{"compound": "tetragonal Zr4TiGa", "space_group": "P4/mmm", "method": "GGA-PBEsol", "electrical resistivity at 300 K [micro-ohm cm]": 65.7}
{"compound": "rhombohedral BaCa", "space_group": "R-3m", "method": "GGA-PBEsol", "electrical resistivity at 300 K [micro-ohm cm]": 49.2}
{"compound": "tetragonal TaZn6Al", "space_group": "P4/mmm", "method": "GGA-PBEsol", "electrical resistivity at 300 K [micro-ohm cm]": 19.0}
{"compound": "cubic HfTaMo2", "space_group": "Fm-3m", "method": "r²SCAN", "electrical resistivity at 300 K [micro-ohm cm]": 12.7}